{"compound": "tetragonal Ga2Te5", "space_group": "I4/m", "system": "+1.5% uniaxial strain along [100]", "method": "MACE-MPA-0 (machine-learned potential)", "frequency of the lowest Γ-point optical mode (negative values denote imaginary frequencies) [1/cm]": 53.38}
{"compound": "trigonal Ti5VCN5", "space_group": "P3m1", "method": "GFN1-xTB (tight binding)", "V/N [A^3/atom]": 8.9}
{"compound": "monoclinic In2Ge2O7", "space_group": "C2/m", "system": "on the lattice of Y2Ge2O7", "method": "r2SCAN+D3(BJ)", "ε(0)": 12.8}
{"compound": "AgCuF6", "space_group": "P312", "system": "+3.6% shear strain between [11-20] and [1-100]", "method": "hybrid DFT (HSE06)", "calculated energy band gap [eV]": 2.24}